Computed values

Within HSE06, monoclinic LuYO2(O2) [Cm] is found to have a theoretical band gap of 5.85 eV.

Within r²SCAN+rVV10, monoclinic LiTlPuCl5 [C2/c] is found to have a net moment of 0.62 μB per atom.

Within r2SCAN, cubic Hf6Ni16Ge7 [Fm-3m] is found to have a bulk modulus of 199 GPa.

Within r2SCAN, hexagonal Ca3Mg5Ag [P-62m] is found to have a states at the Fermi level of 0.71 per eV per atom.

monoclinic NaRuO2F2 [P21/c] was studied in r2SCAN, where its volume equals 12.3 Å³ per atom.

Within r²SCAN+rVV10 shifted to the HSE06 gap, HgCd4Cl8 [C2/m] is found to have a theoretical onset above band gap of 1.18 eV, an onset of direct absorption at 10 per μm of 3.51 eV, a direct absorption at 589 nm of 0.00 per μm and an efficiency of an ideal solar cell 0.5 μm thick by direct absorption of 1.1 %.

tetragonal Ca5Au2Bi [I4/mcm] was studied in r2SCAN, where its net moment equals 0.04 μB per atom.

monoclinic Mo2P4O15 [P21/c] was studied in r²SCAN+U, where its electron mass (at 7° from c) equals 26 m_e.

orthorhombic Ni3Cu2Zn3 [Immm] was studied in r2SCAN, where its volume equals 11.6 Å³ per atom.

Within r²SCAN+rVV10 shifted to the HSE06 gap, monoclinic Rb3CeBi2S6 [C2/m] is found to have a refractive index at long wavelengths of 2.26, an electronic permittivity of 5.12, a refractive index at 589 nm of 2.35, a birefringence at long wavelengths of 0.149, a birefringence at 589 nm of 0.174 and a Abbe number of 20.

orthorhombic Nb3Ru4Sn [Pmma] was studied in r2SCAN, where its states at the Fermi level equals 0.84 per eV per atom.

Within r²SCAN+rVV10, Tl2CeSnTe4 [P2/m] is found to have a resistivity times mean free path along worst axis of 167 ×10⁻¹⁶ Ω m².

triclinic Tl2GaTiBr6 [P-1] was studied in HSE06, where its sizes of the largest moments within atomic spheres (Ti) equals 0.87 μB.

Within r2SCAN, tetragonal Ti3Ga [I4/mmm] is found to have a plasma frequency of 2.47 eV, a rms Fermi velocity of 2.33 ×10⁵ m/s, a resistivity times mean free path of 21.9 ×10⁻¹⁶ Ω m², a lowest plasma frequency of 1.70 eV, a highest plasma frequency of 2.77 eV and a resistivity times mean free path along best axis of 18.4 ×10⁻¹⁶ Ω m².

triclinic TlCoBr4 [P-1] was studied in HSE06, where its sizes of the largest moments within atomic spheres (Co) equals 2.58 μB, its sizes of the largest moments within atomic spheres (Tl) equals 0.17 μB and its sizes of the largest moments within atomic spheres (Br) equals 0.12 μB.

HgFeF6 [P-1] was studied in r²SCAN+U, where its largest spin moment within a sphere equals 3.32 μB.